Calculated properties

Formula, Space group, Case, Functional, Remark, ΔHf [eV atom⁻¹]
VFeCoPt, "Pmmm, #47", -, r2SCAN meta-GGA, doubtful, -0.3
La2SnBr2, "R-3m, #166", -, RPA@r2SCAN, -, -1.6
SrScF5, "Immm, #71", -, DFT (PBEsol), -, -3.9
BaPt3Cu2, "P6/mmm, #191", -, DFT (PBEsol), -, -0.5
YPdAu4, "R3m, #160", -, WC, doubtful: it includes the strain energy of another functional's geometry, -0.5
ordered ZnS0.625Se0.25Te0.125, "P3m1, #156", -, DFT (PBEsol), -, -0.7
C3Cl3BrN2S3, "P2_1/m, #11", -, rVV10, -, 0.1
GePb11, "P31m, #157", -, r2SCAN meta-GGA, -, 0.2
Co3Pt4Cu5, "P3m1, #156", -, TM, doubtful: it includes the strain energy of another functional's geometry, 0.0
Li4CuBr5, "R3m, #160", -, DFT-LDA, -, -1.7
TaCoIrAl5, "P2, #3", P2 ordering, HSE06 hybrid DFT, doubtful: it includes the strain energy of another functional's geometry, -0.3
ZnCrF6, R-3, -, r2SCAN-L, doubtful: it includes the strain energy of another functional's geometry, -2.5
La2Ge2Te7, C2/m, -, DFT (PBEsol), -, -0.5
FeV2S6, "C2/m, #12", -, MACE-MPA-0 (machine-learned potential), doubtful: it includes the strain energy of another functional's geometry, -0.6
Sb4S3, "R-3m, #166", -, r2SCAN+rVV10, -, -0.2
NiPtAgCuGa4, Pmm2, -, DFT (PBEsol), -, -0.2
MnCo2In, Fm-3m, -, optB88-vdW, -, 0.1
C24H15F6O8AsS8, "P-1, #2", -, r2SCAN+D3(BJ), -, -0.5
ordered Hg0.5Zn0.5S0.5Se0.5, "R3m, #160", -, SCAN, doubtful: it includes the strain energy of another functional's geometry, -0.5
Li3AsSSe3, "Amm2, #38", "Cm ordered phase, 42% dissimilar pairs", MACE-MPA-0 (machine-learned potential), doubtful: it relaxed to a cell whose proportions differ from the given one's by over 8%, -0.6
ZnTiN2, "I-42d, #122", -, RPA@r2SCAN, doubtful: it includes the strain energy of another functional's geometry, -0.9
ordered In0.6Al0.4Sb0.8As0.2, "Imm2, #44", -, r2SCAN meta-GGA, -, -0.3
C6H8N2O2S, "P2_1/c, #14", -, DFT-LDA, doubtful: it includes the strain energy of another functional's geometry, -0.4
Y4Co4InGa, C2, spins ferromagnetic, HSE06 hybrid DFT, doubtful, -0.4
CaB2S4, I4/m, -, mBEEF, doubtful: it includes the strain energy of another functional's geometry, -1.0
AgNa2AsS4, "Pmn2_1, #31", -, r2SCAN meta-GGA, -, -0.6
YCrNi6, "P4/mmm, #123", -, N12, doubtful: it includes the strain energy of another functional's geometry, -0.1
CdScPS, "R3m, #160", -, RPA@r2SCAN, -, -1.0
Ba2PdAg3Ga4, "P-4m2, #115", -, r2SCAN+SOC, -, -0.4
Ti3TaCo4, R-3m, -, DFT (PBEsol), -, -0.3
Rb2NiPbO4, "P2/m, #10", -, HSE06 hybrid DFT, -, -1.1
YBa2Ag3O6, "P4/mmm, #123", -, HSE06 hybrid DFT, doubtful: it includes the strain energy of another functional's geometry, -1.6